Formula  Space group  System  Theory  Remark  Result  experiment
MgCO3·5H2O  P1  -  r2SCAN+rVV10  -  shear modulus G 16 GPa; Young's modulus (Y) 41 GPa  -
IrNi7Ta4Te8  Cm  -  r2SCAN+rVV10  -  density 9.76 g/cm^3; cohesion energy 5.16 eV per atom; N(EF) 0.491 per eV per atom  -
NiScGa2S5  R3m  -  PBEsol+DMFT at 600 K with a fixed double counting  -  smaller of the magnetic-ion shares of the valence and conduction band edge states in DMFT, taken as 0 when no gap exists or a wide band sets it 0.00 %  -
Mo3CrC3  Pmn21  -  r2SCAN meta-GGA  the magnetic order is undecided  maximum atomic magnetic moment μ_max 0.29 μB; μ_0M_s 0.00 T; spin polarization ratio at the Fermi energy (absolute value) 0.00 %; ferromagnetic stabilization energy relative to the lowest competing magnetic order 0.0 meV per magnetic atom  -
ErO5SbZr  P21/c  -  r2SCAN meta-GGA  -  density 6.85 g/cm^3; decomposition energy ΔEd (compound minus competing phases) 172 meV per atom  -
AlAsNiSe  P-3m1  -  r2SCAN+rVV10  -  density 4.91 g/cm^3; decomposition energy ΔEd (compound minus competing phases) 136 meV per atom; cohesion energy 4.12 eV per atom; N(EF) 0.25 per eV per atom  -
AsFe5N4  Pmm2  -  r2SCAN+rVV10  -  maximum atomic magnetic moment μ_max 3.18 μB; μ_0M_s 0.00 T; spin polarization ratio at the Fermi energy (absolute value) 0.00 %  -
W3Re2B4C3  P3m1  -  r2SCAN meta-GGA  -  density 14.23 g/cm^3; decomposition energy ΔEd (compound minus competing phases) 19 meV per atom; cohesion energy 7.51 eV per atom; N(EF) 0.16 per eV per atom  -
Mg3N4Ta2  P-3m1  -  r2SCAN meta-GGA  -  formation energy from the elements -1.14 eV per atom  -
As2S2Te  P21/c  -  r2SCAN+rVV10  -  formation energy from the elements -0.12 eV per atom  -
Cu2GeNiP4  P21  -  r2SCAN+rVV10  -  atomic volume 15.5 Å³/atom  -
ZrTiO3  P21  -  r2SCAN+U  -  formation energy from the elements -3.29 eV per atom  -
Ruddlesden-Popper O4Sr2Ti  I4/mmm  -  PBE0  -  formation energy from the elements -3.19 eV per atom  formation enthalpy -2309.2 kJ/mol (298 K)
ReSiZr(10-10) slab  P-62m  -  r2SCAN meta-GGA  -  surface energy σ 2.90 J/m^2  -
Mn4Co3Ni  P4/mmm  (001) surface  r2SCAN meta-GGA  -  surface energy σ 1.75 J/m^2  -
Mo5O12  Pbcn  -  HSE06 hybrid DFT  -  net magnetization 0.00 Bohr magnetons per atom  -